Computed values

compound  system  functional  remark  O 1s BE shift (initial state only) vs. mean O BE of the defect-free film [eV]  initial-state oxygen 1s core-electron binding energy minus that of the same atom without the defect [eV]
a-InGaZnO<sub>4</sub>  O atom (bonded to 2 In, 1 Ga and 1 Zn; 3.76 Å from the defect) at interstitial H (charge +1; as a hydroxyl; nearest metals Zn at 2.3 Å, Zn at 2.3 Å, Zn at 2.6 Å, Zn at 2.6 Å and In at 2.8 Å)  r²SCAN  not checked against measurements; a learned potential made the glass; without the cell's charged background, about 0.2 eV higher per unit of positive charge; with the core hole its sign may differ  -0.12  -0.03